formula & system & functional & remark & result \\
\hline
reconstructed bare monoclinic HfO2(001) & one impact of a neutral 25 eV Ar atom, incident along the surface normal, on a trajectory passing 1.65 Å from the O atom 0.1 Å below the top and 1.17 Å from the O atom 1.7 Å below the top, substrate at 0 K & r²SCAN molecular dynamics & not checked against measurements; the total energy wasn't well conserved; one trajectory, not a mean & E_kin(reflected Ar) 2.32 eV; percentage of initial kinetic energy retained by the reflected argon 9.3 % \\
clean Si(100)-p(2×2) (buckled dimers) + 13.5 F/nm² & one impact of a neutral 15 eV Ar atom, perpendicular incidence, impact site 0.1 Å from the centre of the largest hollow among the top atoms, path missing F (0.5 Å below the top) by 1.44 Å and Si (3.5 Å below the top) by 0.89 Å, slab temperature 0 K & r²SCAN molecular dynamics & not checked against measurements; one trajectory, not a mean & E_kin(reflected Ar) 2.18 eV; percentage of initial kinetic energy retained by the reflected argon 14.6 %; θf (scattered Ar, from normal) 13 °; scattering angle of reflected Ar relative to the incident direction 167 ° \\